{"formula": "O at a subsurface interstitial site of Al-terminated Al₃Ti(110)", "case": "the most weakly bound atom of an adsorbed layer of 5.7 O atoms/nm² (4 per cell), with the others left on the surface, most stable site 2.15 to 4.3 Å deep", "xc": "rev-vdW-DF2", "signed vertical distance of O above the clean slab's top atoms [Å]": -3.84, "d_min(O–Al) [Å]": 1.82, "d_min(O–Ti) [Å]": 1.97, "d(O–O) to the nearest other atom of the adlayer [Å]": 4.83, "Bader effective charge of O [e]": -1.75}
{"formula": "c-BN", "case": "Na interstitial", "xc": "r²SCAN with HSE06 band edges", "remark": "the carriers may be the host's own; a lower state may be missing; the host's gap may be too narrow", "(+/0) CTL above the VBM [eV]": 4.77, "(+/0) CTL below the CBM [eV]": 1.02}
{"formula": "H₂S adsorbed on the clean Au(111) surface", "case": "coverage 0.86 per nm², intact", "xc": "r²SCAN+rVV10", "remark": "this method missed its lab check; the real surface's reconstruction is left out", "adsorption energy, defined as E(adsorbate/surface) − E(surface) − E(free adsorbate) [eV]": -0.52}
{"formula": "C in place of one Al atom in the top plane of the Al/Sc-terminated Al3Sc(111) surface", "case": "C relaxes off the site", "xc": "rev-vdW-DF2", "remark": "run without spin, though it may be magnetic", "signed vertical distance of C above the clean slab's top atoms [Å]": -1.34, "displacement Δr of C from its nominal lattice site [Å]": 2.22, "d_min(C–Al) [Å]": 2.01, "d_min(C–Sc) [Å]": 2.10, "Bader effective charge of C [e]": -2.63, "maximum host-atom displacement [Å]": 0.21}
{"formula": "InGaZnO₄", "sg": "P2/m, no. 10", "case": "Ir-for-Ga substitution, Ga and Zn ordered in rows, charge +1, spin 1/2, about Cs symmetry, nucleus: O with 1 Ga at 1.89 Å, 1 Ir at 1.94 Å and 1 Zn at 2.06 Å, 1.94 Å from the atom with the most spin, mean of 2 alike", "xc": "r²SCAN on HSE06 geometries", "remark": "in a test radical the isotropic part was over 25% off the all-electron value", "¹⁷O isotropic hyperfine coupling constant [MHz]": -51.0, "anisotropic part b of the ¹⁷O hyperfine interaction (A∥ = a_iso + 2b) [MHz]": -14.8}
{"formula": "the reaction cyclo[C(CH2CH3)CH2CH2CH2CH2]* → cyclo[C(CH2CH3)CH2CH2CH2CH]* + H* on Si-terminated NiSi2(111)", "xc": "harmonic transition-state theory on rev-vdW-DF2", "remark": "this method missed its lab check on barriers", "lg(k_fwd/s⁻¹) at 200 °C": -0.5, "lg(k_fwd/s⁻¹) at 300 °C": 2.0, "lg(k_fwd/s⁻¹) at 400 °C": 3.7, "log10 of the reverse reaction rate per site in s⁻¹ at unit coverages and 300 °C": 4.3}
{"formula": "Ag", "sg": "Fm3̄m, no. 225", "case": "freestanding 1.16-nm-thick (110)-oriented thin film, 8 atomic layers, 300 K, current along [001]", "xc": "RPBE on rescaled r²SCAN geometries", "remark": "not checked against measurements", "ballistic-limit G/W [G₀/nm]": 11.2, "ballistic conductance per unit cross-sectional area [×10¹⁵ S/m²]": 0.731, "specific ballistic conductance (G/A) divided by its bulk value": 0.888, "conductivity ratio σ/σ_bulk assuming equal, constant relaxation times": 0.750}
{"formula": "interstitially dissolved F at the (110) twin boundary in NiSi of MnP type", "case": "one solute atom per 0.68 nm²", "xc": "RPBE", "remark": "not checked against measurements", "ground-state-site segregation energy from an interstitial site in bulk NiSi (negative if energetically favourable) [eV]": -0.85}